According to HSE06-D3(BJ)//r²SCAN+rVV10, the etch step (*Si)(*SiH)SiF2 + H2O(g) → (*Si)SiF2(OH) + *SiH2 (H2O breaking the Si-Si chain bond; once the site has reacted with 1 HF) on Si(110):H with one H per top Si (1.25 nm^2 surface supercell) (remark: not checked against measurements) has a pre-reaction adsorption energy, negative for a bound state of -0.20 eV, a reaction energy ΔE_r from the isolated reactants to the product of -0.05 eV and a product energy relative to the isolated reactants, at the most favourable site found of -0.33 eV.